* substitutional nitrogen (N_O) near the interface in an amorphous SiO2-on-InGaZnO4 stack, both layers amorphous, 2.5 Å into the amorphous InGaZnO4 from interface 1, at a site bonded to 1 Ga + 1 In + 1 Zn: hybrid DFT (HSE06) (remark: one site in one model; a metastable level; the glass itself may hold the carrier; includes a wider rearrangement of the stack; not converged with the cell's size; this method missed its lab check; includes rebonding) vertical charge transition level above the VBM of amorphous InGaZnO4 (charge +1 → +2) 0.61 eV, energy gained by relaxing the defect in charge state +2 from the geometry of charge state +1 1.83 eV, ΔQ between the relaxed geometries of charge states +2 and +1 5.7 amu^½ Å
* oxygen diffusion along the CSL heterointerface of Ru(0001) and N-terminated TiN(111), matched at 16:13 surface cells, rotated by 13.9°, TiN strained by 0.3% and 0.3%: RPBE (remark: the same calculation in r2SCAN missed its lab check; an idealized interface; some host atoms leave their sites in the lowest form) energy of the segregated solute minus that at its most stable site in bulk Ru -2.04 eV
* reaction TaCp(NH)* → TaCpN* + H* on N-terminated ε-TaN(10-11): RPBE//rev-vdW-DF2 (remark: this method puts whole depositions too far uphill) Δ_rE for separately adsorbed species -0.65 eV
* amorphous InGaO_x (In/Ga = 1/1), O atom (bonded to 3 In; 3.95 Å from the defect) at interstitial H (charge +1; as a hydroxyl; nearest metals Ga at 2.4 Å, In at 2.6 Å, In at 2.6 Å, In at 2.7 Å and In at 2.9 Å): HSE06 on r2SCAN geometries (remark: such values missed their lab check; a learned potential made the glass) ¹⁷O QCC (C_Q) 7.09 MHz
* 5-atom Cu cluster on bare Si0.5Ge0.5(100)-p(2×2) with buckled dimers, lowest form found, unreacted with the surface: r2SCAN+rVV10 (remark: this method missed its lab check; an atom lies within the surface; includes a change of depth between the clusters; rests on an intact structure that is metastable against reacting with the surface) detachment energy of one atom to an isolated adatom 0.50 eV, energy to split into supported clusters of 3 and 2 atoms 0.54 eV
* clean Pt(111), reaction NH3 → NH2* + H* (dissociative adsorption), 1.07 nm² cell: r2SCAN+rVV10 (remark: its electronic state is in doubt) QTAIM (Bader) charge of the reacting N atom at the transition state -0.95 e, QTAIM (Bader) charge of the reacting H atom at the transition state 0.17 e
* α-cristobalite SiO2(101) with a surface chlorine density of 4.9 nm⁻², etch step (*O)3SiCl + Cl2(g) → (*O)2SiCl2 + *OCl (Cl2 breaking the Si-O back bond), 1.63 nm² cell: HSE06-D3(BJ)//r2SCAN+rVV10 with a CCSD(T) cluster correction (remark: r2SCAN+rVV10 missed its lab check on barriers; a lower path may exist) activation barrier relative to the adsorbed reactants 3.65 eV, E(TS) − E(separated reactants) 3.39 eV, reverse barrier 1.05 eV, E_a,overall (largest value of later-state energy minus earlier-state energy) 3.65 eV
* aqueous Ti-O scission with HF as the etching species (Ti(OH)3-OTi(OH)3 cluster for TiO2), no further explicit waters, etchant at 1 mol/L, a path on which the metal first binds the new group: LC-ωPBE-D3(BJ)/SMD//B3LYP-D4 (remark: this method missed its lab check; includes the metal's uptake of water; the metal may hold too few waters; forms with a further bridge, which can be much lower, were left out) Gibbs free energy of the product complex relative to the separated reactants at 25 °C -16.0 kJ/mol
* α-aluminum oxide, carbon dopant on an oxygen site complexed with a zinc dopant on an aluminum site (C_{O}–Zn_{Al}), charge +2, spin 1/2, about C1 symmetry, nucleus: Al with 5 O at 1.84 to 1.99 Å and 1 C at 2.18 Å, 2.18 Å from the atom with the most spin: hybrid DFT (HSE06) ²⁷Al nuclear quadrupole coupling constant (NQCC) 5.18 MHz, EFG asymmetry parameter η 0.10, spin-up minus spin-down electron count in the atom's Voronoi cell 0.028 electrons, spin-up minus spin-down s occupation in the atom's PAW sphere 0.002 electrons, local p-channel spin population (PAW-sphere projection) 0.009 electrons, d contribution to the site's PAW-sphere spin magnetisation 0.008 electrons
* Al(C2H5)2* + CuI* → Al(C2H5)2I* + Cu* over Al/Cu-terminated η2-CuAl(001), axes labelled so that b < c < a: rev-vdW-DF2 length of the breaking Cu-I bond in the transition state 3.88 angstrom, Al···I distance in the TS geometry (bond making) 4.18 angstrom, modulus of the imaginary harmonic frequency of the transition structure on a rigid slab 24 cm⁻¹, net Bader charge of the adsorbate at the transition state -1.09 e, ZPE correction to E_a,fwd -0.01 eV
* As substituting for Si at the Σ3 (111)[1-10] symmetric tilt grain boundary in diamond-cubic Si, charge 0, one solute atom per 1.16 nm²: DFT-PBEsol (remark: not checked against measurements; a carrier is delocalized, so it depends on the cell's size) min E_seg vs. substitutional solute in bulk Si (E_seg < 0: segregation favored) -0.03 eV
* reactant complex for protolysis of Co(acac)2 by HN(CH3)2 in the gas phase, releasing Hacac and leaving Co(N(CH3)2)(acac), quartet; Hacac: acetylacetone (enol), acac: acetylacetonate: ωB97X-D3(BJ) d(Co–O) for the bond broken by the reaction 1.99 angstrom, Mayer bond order of the Co–O bond broken in the reaction 0.84, d(H–N) for the bond broken by the reaction 1.02 angstrom, Mayer bond order of the H–N bond broken in the reaction 0.95, r(Co–N) for the bond made in the reaction 2.13 angstrom, cobalt-nitrogen bond order from Mayer analysis for the bond that the reaction forms 0.36
* gaseous Ni(CO)3(PMe3), name: tricarbonyl(trimethylphosphine)nickel: binary-encounter-Bethe (BEB) theory on G0W0 levels//ωB97X-D3(BJ) (remark: not checked against measurements) maximum of the total ionization cross section σ_ion(E) for electron collisions 26.0 Å², electron energy at the peak of the ionisation cross section 87 eV
* Sn-doped AlSb (F-43m, 5.4×10²⁰ cm⁻³, 3.12% of Al sites substituted), periodic array of neutral dopants, at the undoped r2SCAN+rVV10 lattice, no spin-orbit coupling: TASK on r2SCAN geometries (remark: not checked against measurements) zone-folding-corrected conduction-band group velocity relative to the undoped band's, at the Fermi level that one electron per dopant would give 0.97, unfolded conduction-band spectral weight at the Fermi level expected for one electron per dopant 78 %, Sn character of the conduction band at the Fermi level corresponding to one electron per dopant 4.2 %, projected weight of the undoped conduction band on the atom to be replaced, at the level one electron per dopant would reach 1.3 %
* rutile germania (No. 136), technetium dopant on a germanium site (Tc_{Ge}), in its lowest form at each charge: DD-r2SCAN (remark: the supercell may bias an open shell's anisotropy; not checked against measurements) lowest principal value of the elastic dipole tensor for q = +1, E_F = E_VBM (positive = expansive) 5.7 eV, intermediate principal value of the elastic dipole tensor (positive = expansive) for charge state +1, Fermi level at the VBM 7.7 eV, highest elastic dipole principal value for the defect with charge +1, Fermi level at the top of the valence band (expansion positive) 13.2 eV
* Ti at the Σ5 symmetric tilt GB in bcc W with boundary plane (310) and tilt axis [001], substituting for W, 1.26 solute atoms per nm²: DFT (r2SCAN) (remark: the solute's site lies off the boundary plane) minimum Ti-W internuclear distance 2.56 angstrom, Bader partial charge on the Ti solute 1.22 e, grain boundary expansion relative to the clean boundary, measured along the boundary normal -0.01 angstrom